| formula | case | method | remark | result |
|---|---|---|---|---|
| Ru(0001) with one hcp-bound O atom per four top-layer Ru atoms (2×2 periodicity) | Al atom (bonded to 2 H and N, and to O of the surface) of intact adsorbed AlH3(NMe3), adsorbed at an areal density of 0.99/nm² | PBEsol ΔSCF on r²SCAN+rVV10 geometries | its lab check passed, but had no case like this; its calibration, in a metal, may not carry over; at best metastable, as a reacted form is lower | BE(Al 2p3/2) relative to the Fermi edge with single-line experimental calibration 72.81 eV |
| α-cristobalite SiO2 (101) with silanol number α_OH = 4.9 nm⁻² (single silanols) | Al atom (in C9H23Al2O2; bonded to 2 O and 2 C) of the adsorbed product of the step O-SiMe3* + [AlMe2(OiPr)]2 → O-Al2Me3(OiPr)2* + SiMe4 (earlier: SiMe3(NMe2) binds at O-H and loses NMe2 as HNMe2), adsorbed at an areal density of 0.61/nm² | PBEsol ΔSCF on r²SCAN+rVV10 geometries | its lab check passed, but had no case like this; its calibration, in a metal, may not carry over; the product may have lower forms | BE(Al 2p3/2) relative to E_vac of the surface prior to adsorption (single-line experimental calibration) 78.92 eV |
| F-terminated amorphous Al2O3 (7.2 F nm⁻²) | surface Al atom (bonded to 3 O, and to F of the adsorbate; 2.8 Å below the adsorbate-free surface's top heavy atom) beside reacted XeF2 (split into Xe (with no bond to the surface) and 2 × F (on Al)), adsorbed at an areal density of 0.90/nm² | r²SCAN ΔSCF on r²SCAN+rVV10 geometries | its lab check passed, but had no case like this; one small patch, and a learned potential made the glass; the surface is metastable, as it has a lower form; its calibration, in a metal, may not carry over; other products may be lower | BE(Al 2p3/2) relative to E_vac of the surface prior to adsorption (single-line experimental calibration) 82.19 eV |
| bare amorphous InGaZnO4 | Al atom (bonded to O and 2 C, and to O of the surface) of intact adsorbed AlMe2(OiPr), coverage 0.86 per nm² | HSE06 ΔSCF on r²SCAN+rVV10 geometries | its lab check passed, but had no case like this; one small patch, and a learned potential made the glass; its calibration, in a metal, may not carry over | BE(Al 2p3/2) relative to E_vac of the surface prior to adsorption (single-line experimental calibration) 78.54 eV |
| pristine C54 TiSi2(001) | Al atom (bonded to 3 C, and to Si and Ti of the surface) of intact adsorbed AlEt3, adsorbed at an areal density of 0.64/nm² | PBEsol ΔSCF on r²SCAN+rVV10 geometries | its lab check passed, but had no case like this; the thin slab distorts; the surface is metastable, as it has a lower form; its calibration, in a metal, may not carry over | BE(Al 2p3/2) relative to the Fermi edge with single-line experimental calibration 72.35 eV |
| pristine RuAl(110) | surface Al atom (bonded to 6 Ru and 2 Al, and to O of the adsorbate; level with the adsorbate-free surface's top heavy atom) beside reacted MoO2Cl2 (split into Cl2MoO (on Al and Ru) and O (on Al and Ru)), adsorbed at an areal density of 1.00/nm² | PBEsol ΔSCF on r²SCAN+rVV10 geometries | its lab check passed, but had no case like this; its calibration, in a metal, may not carry over; other products may be lower | BE(Al 2p3/2) relative to the Fermi edge with single-line experimental calibration 72.10 eV |
| bare AlN(10-10) | surface Al atom (bonded to 3 N, and to F of the adsorbate; 0.1 Å below the adsorbate-free surface's top heavy atom; one of 2 alike) beside reacted SiF4 (split into F3Si (on Al and N) and F (on Al)), coverage 1.08 per nm² | HSE06 ΔSCF on r²SCAN+rVV10 geometries | its lab check passed, but had no case like this; its calibration, in a metal, may not carry over; other products may be lower | BE(Al 2p3/2) relative to E_vac of the surface prior to adsorption (single-line experimental calibration) 78.33 eV |
| pristine NiAl(110) | surface Al atom (bonded to 6 Ni and 4 Al, and to Ni of the adsorbate; level with the adsorbate-free surface's top heavy atom) beside reacted Ni(CO)4 (split into C3NiO3 (on Al and Ni) and CO (on Ni)), adsorbed at an areal density of 1.08/nm² | r²SCAN ΔSCF on r²SCAN+rVV10 geometries | its lab check passed, but had no case like this; its calibration, in a metal, may not carry over; other products may be lower | BE(Al 2p3/2) relative to the Fermi edge with single-line experimental calibration 72.41 eV |
| β-Si3N4(0001) surface with 6.0 NH2 and 6.0 NH groups per nm² | Al atom (bonded to H and 2 C, and to N of the surface) of intact adsorbed AlHMe2, adsorbed at an areal density of 0.67/nm² | r²SCAN ΔSCF on r²SCAN+rVV10 geometries | its lab check passed, but had no case like this; its calibration, in a metal, may not carry over | BE(Al 2p3/2) relative to E_vac of the surface prior to adsorption (single-line experimental calibration) 76.31 eV |
| clean (111) surface of aluminum | surface Al atom (bonded to 9 Al, and to B of the adsorbate; 0.2 Å above the adsorbate-free surface's top heavy atom) beside intact adsorbed BCl3, adsorbed at an areal density of 0.91/nm² | RPBE ΔSCF on r²SCAN+rVV10 geometries | its lab check passed, but had no case like this | BE(Al 2p3/2) relative to the Fermi edge with single-line experimental calibration 72.46 eV; Al 2p3/2 BE shift from the substrate signal -0.19 eV |
| hydroxyl-terminated MgO(111) with 13.1 bridging OH groups per square nanometer | Al atom (bonded to 2 C and Cl, and to O of the surface) of intact adsorbed AlMe2Cl, adsorbed at an areal density of 1.09/nm² | PBEsol ΔSCF on r²SCAN+rVV10 geometries | its lab check passed, but had no case like this; its calibration, in a metal, may not carry over | BE(Al 2p3/2) relative to E_vac of the surface prior to adsorption (single-line experimental calibration) 76.39 eV |
| gaseous triisobutylaluminium (Al(iBu)3) | Al atom (bonded to 3 C), isolated gas-phase molecule | HSE06 ΔSCF on r²SCAN+rVV10 geometries | its lab check passed, but lacked some of these elements; its calibration, in a metal, may not carry over | E_B(Al 2p3/2) (E_vac = 0, calibrated to one experimental line) 78.65 eV |
| clean NiSi(010) surface (indexed in Pnma with b as the shortest axis) | Al atom (bonded to 3 C, and to 2 Ni of the surface) of intact adsorbed AlEt3, adsorbed at an areal density of 0.89/nm² | r²SCAN ΔSCF on r²SCAN+rVV10 geometries | its lab check passed, but had no case like this; the thin slab distorts; the surface is metastable, as it has a lower form; its calibration, in a metal, may not carry over; at best metastable, as a reacted form is lower | BE(Al 2p3/2) relative to the Fermi edge with single-line experimental calibration 72.27 eV |